Formula & Functional & Remark & Formation energy relative to CH$_{4}$(g), NH$_{3}$(g) and H$_{2}$(g) [eV] \\
\hline
CN adsorbed on Si-terminated Mo3Si(110) & RPBE//rev-vdW-DF2 & the same calculation in rev-vdW-DF2 missed its lab check & 3.09 \\